Calculations on C8H6S2 (space group P21/c) with PBE0 yield a calculated smallest direct gap of 4.186 eV.